Simulation summary

| Crystal | Symmetry | System | Theory | Work function [eV] |
|---|---|---|---|---|
| (11-23) rhombohedral Pd3B2 surface | R-3c | - | DFT (r2SCAN) | 5.2 |
| (112) tetragonal In5SbTe4 surface | I4/mmm | - | r²SCAN+rVV10 | 4.5 |
| (011) perovskite SrRhO3 surface | Pnma | - | DFT (r2SCAN) | 4.3 |
| (211) cubic Zr6In2N surface | Fm-3m | - | DFT (r2SCAN) | 3.7 |
| (001) tetragonal MnAg3 surface | P4/nmm | - | DFT (r2SCAN) | 4.3 |
| ScNb4Te4 | I4/m | (110) surface | r²SCAN+rVV10 | 4.1 |
| (110) L21 Ni2NbAl surface | - | no spin | DFT (r2SCAN) | 4.3 |
| ScRu2Sb | Fm-3m | (210) surface | DFT (PBEsol) | 3.8 |
| W5Mo | Cmmm | (112) surface | r²SCAN+rVV10 | 4.7 |
| (001) tetragonal SmNiBN surface | P4/nmm | no spin | DFT (r2SCAN) | 2.2 |
| (112) tetragonal BaCu2Zn9 surface | I41/amd | - | DFT (r2SCAN) | 3.6 |
| (010) orthorhombic Na4F surface | Cmcm | - | DFT (r2SCAN) | 1.7 |